Calculated properties

Crystal	Symmetry	Theory	Result
TKPP (K4P2O7)	P6_3/mmc	r2SCAN	net magnetic moment 0.00 μB per atom
MgAlSn	I4/mmm	r2SCAN	shear modulus 18 GPa; Young's modulus 48 GPa